compound; space group; method; atomic volume [Å³/atom]
Sr6N2BiP; Fm-3m; r2SCAN; 27.3